{"formula": "Ag₃SbTe₄", "sg": "C2/m, #12", "xc": "MACE-MPA-0 (machine-learned potential)", "volume [Å³ per atom]": 27.4}
{"formula": "Al₂CuMn", "sg": "P4/mmm, #123", "xc": "HISS", "volume [Å³ per atom]": 14.2}
{"formula": "AlGa₂Sr₄", "sg": "R3̄m, #166", "xc": "r2SCAN", "volume [Å³ per atom]": 33.8}
{"formula": "InGa3P4", "sg": "P3m1", "xc": "r2SCAN+D3(BJ)", "volume [Å³ per atom]": 21.3}